First-principles data

Within rev-vdW-DF2, the Al₃Ti(110) slab with one Zr atom substituted at the Ti site 4.0 Å below its Al-terminated surface is found to have a height of Zr above the clean surface's top atoms of -3.98 Å, a displacement of Zr from the lattice site of 0.04 Å, a distance from Zr to the nearest Al of 2.76 Å, a Bader charge of Zr of 0.66 e and a largest displacement of a host atom of 0.11 Å.
Zr in place of one Ta atom 1.2 Å below the Si-terminated TaSi2(10-12) surface was studied in rev-vdW-DF2, where its height of Zr above the clean surface's top atoms equals -0.99 Å, its displacement of Zr from the lattice site equals 0.23 Å, its distance from Zr to the nearest Si equals 2.66 Å, its distance from Zr to the nearest Ta equals 3.23 Å, its Bader charge of Zr equals 1.26 e and its largest displacement of a host atom equals 0.22 Å.